Simulation summary

optB88-vdW on rev-vdW-DF2 geometries run on pristine (111) facet of Cu, ordered monolayer of the phosphonic acid C4H11O3P (R-PO(OH)2 → RPO3H* + ½ H2, R = butyl), Γ = 4.55 molecules nm⁻², 1/cell (remark: not checked against measurements) finished: reaction energy per molecule relative to the uncoated surface and gas-phase molecules (negative = favorable) = -1.88 eV
r2SCAN ΔSCF on HSE06 geometries run on Si(001) with an overlayer of Si4O5N2, O atom (bonded to 2 Si at 1.62 to 1.63 Å with an angle of 132°; 4.6 Å into the amorphous Si4O5N2 from the interface) in a stack (remark: atoms' shifts narrowly missed their lab check; one small model of the interface) finished: O 1s core-electron binding energy shift (ΔCEBE), with the a-Si4O5N2 interior average set to zero = -0.01 eV
rev-vdW-DF2 run on 3-layer stack of BN in Ab Ca Ab stacking, site letters run upward through the stack, cations lowercase and anions uppercase (remark: not checked against measurements) finished: difference in mean electrostatic potential at the atomic sites (layer 2 minus layer 1, counted from the bottom) = -104.2 mV, difference in mean electrostatic potential at the atomic sites (layer 3 minus layer 2, counted from the bottom) = 104.2 mV
ωB97M-V//ωB97X-D3(BJ) run on gaseous GaMe2(hfac), name: (hexafluoroacetylacetonato)dimethylgallium finished: C 2p component of the MO emptied upon vertical ionization = 61 %, O 2p component of the MO emptied upon vertical ionization = 29 %, r_rms of the orbital vacated on vertical ionisation = 2.3 Å
PBEsol run on C (Fd-3m), interstitial B, in the lowest form on its migration path (remark: a rival form or path lies close; the same calculation in r2SCAN missed its lab check) finished: relaxation volume ΔV_rel of the +1 charge state, Fermi energy at the valence band edge = 11.1 Å3, Ω_rel for q = +1 with EF at the conduction-band minimum = 11.9 Å3
ωB97M-V//r2SCAN+rVV10 run on GaMe3 adsorbed on α-cristobalite SiO2(101) with 2.4 OSiMe3 and 2.4 OH per nm², 0.61 intact molecules per nm² (remark: not checked against measurements; distant slab atoms move, so it may depend on the cell's size; one of several forms of this termination) finished: E_ads (negative for stable adsorption) = -0.75 eV
PBEsol run on C-substituted perovskite SrTiO3 (1 C on Ti sites per 4 formula units), stress-free, space group P1, pseudocubic axes a ≤ b ≤ c, single domain at 0 K and fixed strain (remark: the same calculation in r2SCAN+rVV10 missed its lab check; the cell is polar, so this may be a frozen ferroelectric's response; omits the quantum motion that keeps real SrTiO3 non-polar) finished: lowest principal static dielectric constant = 35.2, intermediate principal value of the static permittivity tensor = 54.3, largest principal static dielectric constant = 98.7
HSE06 on r2SCAN+rVV10 geometries run on Ga,F-codoped polar orthorhombic Hf0.5Zr0.5O2 (Pca2₁) with Ga on 3.12% of cation sites and F on 1.56% of anion sites, no applied stress, one SQS realization with cell contents Zr16Hf15GaO63F (remark: not checked against measurements) finished: theoretical band gap (counting any defect levels) = 5.67 eV
r2SCAN+rVV10 run on (110) facet of Nb finished: work function φ = 4.67 eV
B2GP-PLYP-D3(BJ)//ωB97X-D3(BJ) run on gas-phase dissociative electron attachment e⁻ + SiMe3(NHtBu) → SiMe3 + NHtBu⁻ (remark: not checked against measurements) finished: 0 K thermochemical threshold energy = 3.61 eV
r2SCAN+rVV10 run on a free-standing (010) film of 12 cation layers cut from monoclinic (P21/c) HfO2, bare (remark: not checked against measurements) finished: effective coordination number in cation layer 1 from the surface, averaged over both faces = 5.3, effective coordination number in cation layer 2 from the surface, averaged over both faces = 6.5, effective coordination number in cation layer 3 from the surface, averaged over both faces = 6.6, effective coordination number in cation layer 4 from the surface, averaged over both faces = 6.8, effective coordination number in cation layer 5 from the surface, averaged over both faces = 6.7, effective coordination number in cation layer 6 from the surface, averaged over both faces = 6.8
one-shot HSE06 on r2SCAN+rVV10 orbitals and geometries run on free-standing Hf0.5Zr0.5O2 slab (parent phase: polar orthorhombic Pca21, orientation: (001), cation layers: 6), polar axis c, Hf and Zr in alternate planes, 1×2 cell, with 2 × (OH⁻ added on the positive face and H⁺ added on the negative face), doped with 1 Ge for Hf per 53 Å² cell, dopants in the outermost cation layer at the polarization's positive face (remark: not checked against measurements; sensitive to the arrangement of H; the k-mesh can miss a band edge) finished: ionisation energy EI on the P+ side = 7.61 eV, VBM depth below the vacuum level of the negative polar face = 6.70 eV, electron affinity of the positive polar surface = 2.30 eV, electron affinity χ of the negatively poled surface = 1.39 eV, theoretical band gap (counting any surface states) = 5.31 eV
r2SCAN run on amorphous InGaZnO4, O atom (bonded to 1 In, 2 Ga and 1 Zn; 3.65 Å from the defect) at an O vacancy holding one H (charge -1; as H on metal; the missing O was bonded to 1 In, 1 Ga and 2 Zn; nearest metals Ga at 1.7 Å, Zn at 2.0 Å, Zn at 2.4 Å, In at 3.1 Å and Ga at 3.2 Å) (remark: such values missed their lab check; a learned potential made the glass; it may ionize in a larger cell; metals trap two of the electrons, and in HSE06 such forms are almost never as stable as charge +1) finished: ¹⁷O NMR quadrupolar coupling parameter C_Q = -2.63 MHz, quadrupole asymmetry parameter η = 0.27
r2SCAN run on amorphous phase of In-Ga-Zn-O with 3:1:2 cation stoichiometry, O atom (bonded to 1 Ga and 2 Zn; 2.82 Å from the defect) at an O vacancy holding two H (charge 0; as two H on metals; the missing O was bonded to 2 In, 1 Ga and 1 Zn; nearest metals In at 2.1 Å, In at 2.1 Å, Ga at 2.3 Å, Zn at 2.8 Å and Ga at 3.3 Å) (remark: not checked against measurements; a learned potential made the glass; includes a lasting rearrangement of the glass; with the core hole its sign may differ) finished: initial-state O 1s core-level binding energy shift relative to the O average in the defect-free film = -0.30 eV, initial-state chemical shift of the O 1s XPS binding energy from the same atom's defect-free value = 0.38 eV
r2SCAN+rVV10 on rescaled rev-vdW-DF2 geometries run on C out-diffusion at the Al/Sc-terminated Al3Sc(111) surface, 1.1 C atoms/nm², from the most stable subsurface site within 2.15 Å of the surface to the most stable surface site (remark: not checked against measurements) finished: overall activation barrier Ea (not ZPE-corrected) = 1.29 eV
HSE06 run on corundum (Al2O3), defect pair of a N-for-O substitution and the Al vacancy (NO–VAl), charge state -3, total spin 1/2, approximate point group C1 finished: integrated spin density summed over all Al sites = 0.01 electrons, integrated spin density summed over all N sites = 0.87 electrons, integrated spin density summed over all O sites = 0.12 electrons
ωB97M-V//ωB97X-D3(BJ) run on the reactant complex of the gas-phase oxidative addition WCp2 + SiH2Cl2 → WH(SiHCl2)Cp2, triplet (remark: not checked against measurements; strong spin-orbit coupling is left out) finished: relative enthalpy at 298 K (vs. separated reactants) = -13.8 kJ mol⁻¹
r2SCAN run on FeB-type TiSi 42° (0 0 -1)/(0 2 -3) asymmetric GB finished: maximum interstitial hole radius, hole centre to nearest atom centre = 2.13 Å
PBEsol on rescaled r2SCAN geometries run on cubic NiAl (Pm-3m), substrate-free layer, 3.04 nm thick, parallel to the (110) plane, thickness: 15 atomic layers, top-side adsorbate: ordered N at 8.6 atoms/nm², temperature: 300 K, transport direction: [1-10] (remark: not checked against measurements) finished: conductance per unit width in the ballistic limit (Fermi energy shifted by -0.2 eV) = 24.1 G₀/nm, conductance per unit width in the ballistic limit (Fermi energy shifted by -0.1 eV) = 24.3 G₀/nm, conductance per unit width in the ballistic limit (Fermi energy shifted by +0.1 eV) = 24.7 G₀/nm, conductance per unit width in the ballistic limit (Fermi energy shifted by +0.2 eV) = 24.6 G₀/nm
dielectric-dependent range-separated hybrid r2SCAN run on titanium ad-atom on a single freestanding sheet of 2H-phase WSe2 (remark: the same atoms are lower as another defect; such values missed their lab check) finished: transition level ε(+1/0) measured from the VBM = 1.50 eV, transition level ε(+1/0) measured down from the CBM = 1.07 eV, defect level ε(+1/0) with respect to the vacuum level = -4.26 eV, transition level ε(0/−1) measured from the VBM = 2.60 eV, transition level ε(0/−1) measured down from the CBM = -0.02 eV, defect level ε(0/-1) with respect to the vacuum level = -3.17 eV
a collision-limit estimate on CCSD(T)//PBE0-D3(BJ) run on the gas-phase reaction Fe(CO)4(PMe3) → Fe(CO)4 + PMe3 (remark: not checked against measurements; a ground state's spin is unsure; the program warned about an electronic state; a large T1 diagnostic) finished: log10(k∞,max/s⁻¹) at 200 °C = -6.0, log10(k∞,max/s⁻¹) at 300 °C = -1.3, log10(k∞,max/s⁻¹) at 400 °C = 1.9
PBEsol run on tetragonal Zr2Sb (I4/mmm), r2SCAN lattice parameters and atomic positions finished: ⟨vF⟩ = 4.10 ×10⁵ m/s
r2SCAN run on non-crystalline In-Zn oxide of metal composition In:Zn = 1:2, In atom (bonded to 6 O; 3.22 Å from the defect) at interstitial H (charge -1; as H on metal; nearest metals Zn at 1.6 Å, In at 2.3 Å, In at 2.5 Å, Zn at 2.8 Å and In at 3.1 Å) (remark: not checked against measurements; a learned potential made the glass; the structure isn't a minimum in HSE06; usually not the lowest form at this charge; includes a lasting rearrangement of the glass; without the cell's charged background, about 0.2 eV higher per unit of positive charge; with the core hole its sign may differ) finished: initial-state In 1s core-level binding energy shift relative to the In average in the defect-free film = -0.31 eV, initial-state chemical shift of the In 1s XPS binding energy from the same atom's defect-free value = -0.34 eV
harmonic transition-state theory on RPBE//rev-vdW-DF2 run on reaction Mo(cyclo[CCHCHCHCH])(Cp)* → Mo(Cp)* + cyclo[CCHCHCHCH]* on Mo(111) finished: base-10 logarithm of the forward reaction rate constant in s⁻¹ at 200 °C = 4.3, base-10 logarithm of the forward reaction rate constant in s⁻¹ at 300 °C = 5.9, base-10 logarithm of the forward reaction rate constant in s⁻¹ at 400 °C = 7.0, log10 of the reverse rate constant in s⁻¹ at 300 °C, per site at unit coverages = -2.9